{"formula": "4H-SiC", "case": "Si(C)–C(i) center, 4H polytype, charge 0, C1 symmetry, local vibrational mode: the 2nd highest of 3", "xc": "RPBE at r2SCAN's lattice", "remark": "may lie within the host's longitudinal optical band", "harmonic vibrational wavenumber [cm⁻¹]": 982}
{"formula": "non-crystalline In-Zn oxide of metal composition In:Zn = 1:5", "case": "Zn atom (neighbours O at 1.99, 2.00 and 2.04 Å; H at 1.66 Å; nearest metal Zn at 2.97 Å; 1.66 Å from the defect) at interstitial H (charge -1; as H on metal; nearest metals Zn at 1.7 Å, Zn at 1.7 Å, In at 2.7 Å, In at 3.0 Å and Zn at 3.0 Å)", "xc": "HSE06 on r2SCAN geometries", "remark": "such values missed their lab check; a learned potential made the glass; usually not the lowest form at this charge", "nuclear quadrupole coupling constant C_Q of ⁶⁷Zn [MHz]": -18.8, "quadrupole asymmetry parameter η": 0.47}
{"formula": "low-density a-InGaZnO4 (ρ = 5.53 g/cm³)", "case": "O atom (bonded to 1 Ga and 2 Zn; 3.14 Å from the defect) at interstitial H (charge -1; as a hydroxyl; nearest metals Zn at 2.4 Å, Zn at 2.5 Å, Zn at 2.6 Å, In at 3.3 Å and Ga at 3.4 Å)", "xc": "LAK on r2SCAN geometries", "remark": "such values missed their lab check; a learned potential made the glass; it may ionize in a larger cell; metals trap two of the electrons, and in HSE06 such forms are almost never as stable as charge +1; includes a lasting rearrangement of the glass; the sign means little, as η is near 1", "C_Q(¹⁷O) [MHz]": -4.51}
{"formula": "alpha-cristobalite SiO2 (101) surface, single silanol coverage 4.9 /nm²", "case": "reaction W(CO)6 → W(CO)5* + CO (neutral ligand's displacement), 1.63 nm² cell", "xc": "ωB97M-V//r2SCAN+rVV10", "remark": "not checked against measurements", "forward reaction barrier from the adsorbed state [eV]": 1.56, "ETS − E(separated reactants) [eV]": 0.98, "barrier for the back reaction of the adsorbed products [eV]": 0.82, "overall kinetic barrier for reaction and desorption (largest cumulative climb between any state and a later one) [eV]": 1.56}
{"formula": "bare TiN(100) slab", "case": "MoO2Cl2 adsorbed on a full inhibitor layer of pyridine (bound by pyridine → C5H4N* + ½ H2; 4.5 per nm²), less one molecule per cell,, 1.78 nm² cell, gas at 10 Pa", "xc": "transition-state theory on rev-vdW-DF2//r2SCAN+rVV10", "remark": "not checked against measurements; the adsorbed precursor is ionized, so this holds only at about one per cell; with estimated vibrations", "log10(θ) at adsorption-desorption equilibrium for the intact molecule, 400 °C, reactions ignored": -5.9}
{"formula": "bare Ir(111)", "case": "surface Ir atom (bonded to 9 Ir, and to C of the adsorbate; 0.1 Å above the adsorbate-free surface's top heavy atom) beside intact adsorbed CoCp(CO)2, coverage 0.98 per nm²", "xc": "r2SCAN+rVV10", "remark": "partly dissociated, with a bond stretched by over 18%; at best metastable, as a reacted form is lower", "shortest Ir–Ir bond [Å]": 2.67, "longest Ir–Ir bond length [Å]": 2.79, "distance from surface Ir to the bonded C atom of the adsorbate [Å]": 2.11}
{"formula": "wurtzite GaN with Mg on 4.17% of the cation sites and Ta on 2.08% of the cation sites", "case": "stress-free, one quasi-random Ga45Mg2TaN48 cell", "xc": "r2SCAN+rVV10", "remark": "not checked against measurements", "longitudinal bulk acoustic wave velocity along the c axis, open circuit [km/s]": 7.93}
{"formula": "the bcc Mo(110) / C11b Re2Al(103) junction", "case": "listed from the bottom up, matched at 6:2 surface cells, strained by up to 2.8%, close-packed rows parallel", "xc": "RPBE", "remark": "the same calculation in r2SCAN missed its lab check; an idealized interface", "adhesion work of Re2Al atop Mo [J/m^2]": 5.14}
{"formula": "cubic TiBr4", "xc": "rev-vdW-DF2", "remark": "not checked against measurements", "harmonic formation enthalpy at 298 K relative to solid Ti and gaseous Br2 at 1 bar [eV/atom]": -1.431}
{"formula": "baddeleyite (ZrO2)", "case": "Cl(O)–V(O) center, charge -2, spin 1/2, on the O site with 4 Zr at a mean 2.21 Å and the O site with 3 Zr at a mean 2.09 Å, about C1 symmetry, nucleus: Zr with 6 O at 2.10 to 2.30 Å, with the most spin", "xc": "DD-PBE0 on HSE06 geometries", "remark": "not checked against measurements", "quadrupole interaction constant eQV_zz/h for zirconium-91 [MHz]": -30.8}
{"formula": "ferroelectric NbLiO3", "sg": "R3c", "case": "S(O) center", "xc": "DD-RSH-CAM", "remark": "this charge state isn't settled", "shortest S–Li separation, defect charge -1 [Å]": 2.21, "S displacement from the ideal lattice site, charge state -1 [Å]": 0.41}
{"formula": "GaCl2(PH3) → GaCl(PH3) + Cl (gas phase)", "xc": "PBE0-D3(BJ)//ωB97X-D3(BJ)", "remark": "not checked against measurements", "BDE(0 K) [eV]": 2.43}
{"formula": "antipolar orthorhombic (Pbca) HfO2 with Sr on 6.25% of the cation sites and compensating vacancies on 3.12% of the O sites, with the dopants filling adjacent cation planes in turn, normal to the polar phase's b axis", "case": "stress-free, Hf30Sr2O62 cell", "xc": "r2SCAN+rVV10", "remark": "not checked against measurements", "ΔE relative to the polar Pca2_1 phase [meV per formula unit]": -22.9}
{"formula": "clean (110) surface of RuAl", "case": "Cl atom (in Cl3Nb; bonded to Nb, and to Ru of the surface) of reacted NbCl5 (split into Cl3Nb (on Al and Ru) and 2 × Cl (on Al and Ru)), coverage 1.00 per nm²", "xc": "r2SCAN ΔSCF on r2SCAN+rVV10 geometries", "remark": "its lab check passed, but had no case like this; other products may be lower", "Cl 2p3/2 binding energy (referenced to the Fermi level, calibrated to one measured line) [eV]": 198.74}
{"formula": "InP", "case": "H(i)–H(i) center, in its lowest form at each charge", "xc": "DD-r2SCAN", "P_min (q = 0), lowest principal value of the elastic dipole tensor Pij (P > 0 for expansion) [eV]": 2.0, "middle principal value of the elastic dipole tensor Pij at q = 0 (positive = expands the crystal) [eV]": 2.8, "largest eigenvalue of the defect force-dipole tensor at charge 0 (positive when the defect expands the lattice) [eV]": 2.8}
{"formula": "zinc-blende GeSi", "sg": "F-43m", "case": "K on Si's site", "xc": "r2SCAN with HSE06 band edges", "remark": "not converged with the cell's size; such peaks were too low in GaN", "emission maximum assuming radiative electron capture by a center of charge +1 [eV]": 0.60}
{"formula": "monoclinic ZrO2 (P21/c) alloyed with In and Ta at 6.25% and 6.25% of the metal sites, respectively", "case": "stress-free, one quasi-random Zr28In2Ta2O64 cell", "xc": "DFT-LDA", "remark": "not checked against measurements", "tr(ε∞)/3": 5.32}
{"formula": "amorphous In-Ga-Zn oxide (In:Ga:Zn = 5:1:6)", "case": "O atom (of those within 4 Å) whose 1s level changes most at an O vacancy holding one H (charge +1)", "xc": "HSE06 ΔSCF on r2SCAN geometries", "remark": "not checked against measurements; a learned potential made the glass; some sites include a lasting rearrangement of the glass", "1σ spread of the O 1s core-level binding-energy shift over 12 sites [eV]": 0.35}
{"formula": "substitutional fluorine impurity (F_O) in amorphous In-Ga-Zn-O of composition In:Ga:Zn = 1:3:6", "case": "at an O site originally bonded to Ga at 1.93 Å, Zn at 1.96 Å, Zn at 1.99 Å, Zn at 2.05 Å", "xc": "HSE", "remark": "a learned potential made the glass; not checked against measurements; one site in one model", "charge-state transition level (-/+) under the CBM [eV]": -0.83}
{"formula": "W", "sg": "Im-3m", "case": "W-site Sn impurity at the screw dislocation (b = 1/2⟨111⟩), Burgers vector 1/2⟨111⟩, line along ⟨111⟩, one defect per 8.2 Å of line", "xc": "GGA-PBEsol", "remark": "the same calculation in r2SCAN missed its lab check", "segregation energy to the dislocation, sign chosen so that positive means attraction [eV]": 0.80}
{"formula": "gas-phase dissociative electron attachment e⁻ + nPrOH → CH3CH2CH2O + H⁻", "case": "parent molecule: 1-propanol", "xc": "ωB97M-V//ωB97X-D3(BJ)", "remark": "not checked against measurements", "thermodynamic threshold (T = 0 K) [eV]": 3.57}
{"formula": "short-circuited Al(111)/wurtzite Al0.67Sc0.33N(0001)/Al(111) capacitor", "case": "8 cation planes thick, ordered alloy with zigzag chains of the rarer cation, fcc Al strained to fit the film, abrupt single-domain model, with 1/3 H added for each outermost cation at its top interface", "xc": "RPBE on r2SCAN+rVV10 geometries", "remark": "not checked against measurements; an electrode reconstructed", "difference in average electron barrier height of the two interfaces (polarization up minus down) [eV]": -0.21, "energy asymmetry between the polar states, E(Pup) − E(P_down) [J/m^2]": -0.05}
{"formula": "B + Au system (two neutral atoms in free space)", "case": "lowest electronic state found, relative to the separate atoms", "xc": "scalar-relativistic ωB97M-V", "remark": "not checked against measurements", "potential energy of interaction with the atoms 1.1 Å apart [eV]": 24.27, "potential energy of interaction with the atoms 1.2 Å apart [eV]": 13.33, "potential energy of interaction with the atoms 1.3 Å apart [eV]": 6.516, "potential energy of interaction with the atoms 1.4 Å apart [eV]": 2.271, "potential energy of interaction with the atoms 1.5 Å apart [eV]": -0.339, "potential energy of interaction with the atoms 1.6 Å apart [eV]": -1.891}
{"formula": "In-Ga-Zn oxide (amorphous, 2:1:1 metal atomic ratio)", "case": "O atom (bonded to 3 In and 1 Zn at 1.97 to 2.48 Å), defect-free, quenched sample 4", "xc": "HSE06 on r2SCAN geometries", "remark": "such values missed their lab check; a learned potential made the glass", "C_Q(¹⁷O) [MHz]": -2.80}